Calculated properties

Task: estimate the transition-state theory on optB88-vdW//r²SCAN+rVV10 result for the reaction [C2H3O2]* + Ru(cymene)(chd) → [C2H3O2]Ru(cymene)* + chd (Ru(cymene)(chd) = (1,3-cyclohexadiene)(p-cymene)ruthenium) at a full inhibitor layer of acetic acid (bound by AcOH → C2H3O2* + ½ H2; 5.6 per nm²) on bare TiN(100) (1.78 nm² cell, gas at 10 Pa) (remark: not checked against measurements; from a constrained structure, not a true saddle; its electronic state is in doubt; with estimated vibrations).
Answer: kB T² d ln k/dT for the reaction from the adsorbed state at 250 °C 4.96 eV, log10 of the forward rate constant from the adsorbed state (s⁻¹) at 250 °C -35.2 and log10 of the reaction probability at 250 °C -47.2

Q: What does transition-state theory on rev-vdW-DF2//r²SCAN+rVV10 give for bis(cyclopentadienyl)dimethylhafnium adsorbed on a full inhibitor layer of trimethoxy(propyl)silane (bound by Si(nPr)(OMe)3 → SiC6H15O3* + ½ H2; 1.9 per nm²) on clean Ru(0001) surface (1.57 nm² cell, gas at 10 Pa) (remark: not checked against measurements; with estimated vibrations)?
A: The log10 of the equilibrium fractional coverage by the intact molecule at 250 °C, ignoring reactions is -9.3.

Task: estimate the transition-state theory on optB88-vdW//r²SCAN+rVV10 result for H2O adsorbed on a full inhibitor layer of 2,2,6,6-tetramethyl-3,5-heptanedione (enol) (bound by Hthd + OH* → C11H19O2* + H2O; 1.7 per nm²) on a-HfO₂ with a surface OH coverage of 6.7 per nm² (1.19 nm² cell, gas at 10 Pa) (remark: r2SCAN+rVV10 missed its lab check on layers' densities and losses; one patch of a glass that a learned potential made).
Answer: log10 of the equilibrium fractional coverage by the intact molecule at 250 °C, ignoring reactions -2.3

Task: estimate the optB88-vdW//r²SCAN+rVV10 result for WF6 adsorbed on a full inhibitor layer of acetylacetone (enol) (bound by Hacac → C5H7O2* + ½ H2; 2.7 per nm²) on clean W(110) surface (1.48 nm² cell) (remark: not checked against measurements; the adsorbed precursor is ionized, so this holds only at about one per cell).
Answer: energy change on adsorption of the intact molecule (negative if bound) -0.83 eV

Q: What does rev-vdW-DF2//r²SCAN+rVV10 give for the reaction MoOCl4 → MoOCl3* + Cl* (opening one of the surface's Si-O bonds) on α-cristobalite SiO2(101) with 4.9 Cl per nm² (1.63 nm² cell) (remark: r2SCAN+rVV10 missed its lab check on barriers; a lower path may exist)?
A: The reaction barrier from the adsorbed state is 3.43 eV and the ETS relative to the separated reactants is 3.02 eV.

Task: estimate the transition-state theory on HSE06-D3(BJ)//r²SCAN+rVV10 result for the reaction O-H* + MoCl5 → O-MoCl4* + HCl at a full inhibitor layer of acetic acid (bound by AcOH + OH* → C2H3O2* + H2O; 3.4 per nm²) on W native oxide, modeled as a-WO₃ with 4.1 OH/nm² (1.46 nm² cell, gas at 10 Pa) (remark: not checked against measurements; a product has no bond to the surface, and might desorb; a surface atom is drawn up, over an unknown barrier; an unconfirmed saddle; its electronic state is in doubt; may be too low, as electrons probably enter the slab's coarsely sampled conduction band; one patch of a glass that a learned potential made; with estimated vibrations).
Answer: decadic logarithm of the reverse reaction rate constant, k in s⁻¹, at 400 °C 1.8

Task: estimate the transition-state theory on optB88-vdW//r²SCAN+rVV10 result for bis(ethylcyclopentadienyl)ruthenium adsorbed on a full inhibitor layer of aniline (bound by aniline → C6H6N* + ½ H2; 3.9 per nm²) on Mo(110), with half a layer of O in threefold hollows (2×1) (1.82 nm² cell) (remark: not checked against measurements; with estimated vibrations).
Answer: Arrhenius Ea for molecular desorption at 250 °C 0.75 eV, log10(k_des/s⁻¹) for molecular desorption at 150 °C 9.3, log10(k_des/s⁻¹) for molecular desorption at 250 °C 11.0 and log10(k_des/s⁻¹) for molecular desorption at 350 °C 12.2

Task: estimate the transition-state theory on rev-vdW-DF2//r²SCAN+rVV10 result for the reaction O-H* + Ru(EtCp)(NC4H4) → O-Ru(NC4H4)* + EtCpH (Ru(EtCp)(NC4H4) = (ethylcyclopentadienyl)(pyrrolyl)ruthenium) on amorphous Al2O3 with 7.2 OH per nm² (1.11 nm² cell, gas at 10 Pa) (remark: this method missed its lab check on sticking probabilities; a lower path may exist; one patch of a glass that a learned potential made; the slab has a lower form).
Answer: log10 of the forward rate constant from the adsorbed state (s⁻¹) at 250 °C -12.7